Calculated properties

LAK on r²SCAN geometries gives a Zn atom (bonded to 4 O at 1.88 to 2.11 Å) in melt-quenched amorphous InGaZnO4 (quench rate 3 K/ps) (melt-quench model no. 3, without defects) (remark: such values missed their lab check; a learned potential made the glass) a ⁶⁷Zn quadrupole coupling constant (C_Q) of 27.6 MHz.